DFT results

Formula & Symmetry & System & Functional & Remark & Energy relative to the P3m1 order with 40% unlike pairs [meV/atom] \\
\hline
TaNbC & P3m1 & P3m1 order with 10% unlike pairs & r²SCAN & doubtful: it includes the strain energy of another functional's geometry & 2.023 \\